Simulation summary

amorphous InGaZnO4 of low density (4.75 g/cm³), O atom (bonded to 1 In, 1 Ga and 1 Zn at 1.84 to 2.12 Å), defect-free, quenched sample 5 / r²SCAN (remark: such values missed their lab check; a learned potential made the glass) / ¹⁷O QCC (C_Q) 3.56 MHz / η (EFG) 0.30
zinc blende AlN doped with 4.17% In on the cation sites, cell and ions relaxed to zero stress, single Al<sub>46</sub>In<sub>2</sub>N<sub>48</sub> SQS cell / r²SCAN+rVV10 / mean Bader net atomic charge on aluminum 2.49 e / mean Bader net atomic charge on indium 1.51 e / mean Bader net atomic charge on nitrogen -2.45 e
unsupported 6-cation-layer Hf<sub>0.5</sub>Zr<sub>0.5</sub>O<sub>2</sub> (001) slab cleaved from the monoclinic P21/c phase, Hf and Zr on alternating planes, each surface covered with 2 H<sub>2</sub>O per 27 Å² cell / HSE06 on r²SCAN+rVV10 geometries (remark: not checked against measurements; sensitive to the arrangement of H; the k-mesh can miss a band edge) / electron affinity χ referenced to the bulk CBM on the side with the higher vacuum level 1.74 eV / electron affinity (EA) based on the bulk conduction band edge, on the side where the vacuum level is lower 1.50 eV
non-crystalline Ga<sub>2</sub>O<sub>3</sub>, Ga atom (bonded to 5 O at 1.81 to 2.25 Å), pristine, quenched model 1 / r²SCAN with semicore states (remark: such values missed their lab check; a learned potential made the glass) / ⁷¹Ga quadrupolar coupling constant C_Q 22.4 MHz
gaseous WF⁺, quintet, cation of: tungsten monofluoride / ωB97X-D3(BJ) / W–F distance 1.793 angstrom
a-SiO<sub>2</sub> (4.1 OH/nm²), W(CO)6 adsorbed on a full inhibitor layer of (dimethylamino)trimethylsilane (bound by SiMe3(NMe2) + H* → SiC3H9* + C2H7N; 2.8 per nm²), 1.45 nm² periodic slab, gas held at 10 Pa / transition-state theory on r²SCAN+rVV10 (remark: not checked against measurements; one patch of a glass that a learned potential made; the slab has a lower form; with estimated vibrations) / log10 of the equilibrium fractional coverage by the intact molecule at 250 °C, ignoring reactions -8.2
clean Si(001)-(2×1) with rebonded SB steps, reaction AsH3(g) → AsH2* + H* (dissociative adsorption) at two neighbouring rebonded atoms at a step's foot (bare Si and bare Si), slab model with a 4.73 nm² lateral cell / r²SCAN+rVV10 (remark: this method missed its lab check on barriers; a structure isn't fully relaxed; the steps were kept buckled, though a level form with spins is lower in some methods) / ΔE‡_rev 2.33 eV
gas-phase reaction MoO2Br2 + SiCl(OSiH3)3 → MoO2BrCl + SiBr(OSiH3)3, second reactant: a molecular model of a chloride; surface modeled: silica / r²SCAN-D4//ωB97X-D3(BJ) (remark: not checked against measurements) / Δ‡H at 298 K (singlet PES, referenced to separated reactants) 112.6 kJ mol⁻¹